First-principles data

crystal  symmetry  functional  result
lanthanum tantalate (010)  P2/c, monoclinic  band alignment (HSE06, as a correction to r2SCAN)  ΔEc relative to InP (HSE06) 1.83 eV; hole barrier height Φh from InP (HSE06) 2.35 eV; HSE06 barrier min(Φe, Φh) for injection from InP at the most stable surface 1.83 eV
Pt₂Tm₂O₇  Fd3̄m, cubic  r2SCAN+rVV10  ρ 10.95 g/cm3; decomposition energy ΔEd (compound minus competing phases) -143 meV per atom
Ga₅IrHf (112)  P4/mmm, tetragonal  r2SCAN  E_surf 0.94 J m⁻²
TiCrMnO₇  P3̄, trigonal  r2SCAN+U+rVV10  ρ 3.87 g/cm3